First-principles data

With DFT (LDA), we obtain for In3 O7 P1 (R3m) a mean atomic volume of 13.6 Å³/atom.
With mBEEF, we obtain for Ag1 Au4 Ba2 Sb3 (P-4m2) a density of states within about 0.2 eV of the Fermi energy of 0.276 states/eV per atom.
With r²SCAN+rVV10, we obtain for Ag4 Sc1 Sr2 Y1 Zn2 (C222) a formation energy of -0.17 eV atom⁻¹.
When Cd2 Ge1 O4 (amorphous) is measured, the optical gap is 3.4 eV. With GW (G₀W₀@HSE06), we obtain for Cd2 Ge1 O4 (I-42m) a calculated energy band gap of 3.77 eV.
Calculations on Hf4 Rh1 Zn1 (P4/mmm) with SG4 yield a formation energy of -0.41 eV atom⁻¹.
Calculations on Ag2 Ba1 S3 Se1 Si1 (Cm) with DFT (r2SCAN) yield a hole eff. mass (directional harmonic avg.) of 0.509 m_e, a highest phonon frequency at q = 0 for the cell used in the calculation of 512.9 cm⁻¹ and a formation energy referenced to the I-42m phases of BaAg2SiSe4 and BaAg2SiS4 of 3.893 meV atom⁻¹.
With DFT (LDA), we obtain for GaAlN2 (R3m) a mean atomic volume of 10.6 Å³/atom.
With DFT (PBEsol), we obtain for MgO (R3m) (on the lattice of ZnO) a lowest zone-centre optic mode frequency (negative when imaginary) of 95.42 cm⁻¹.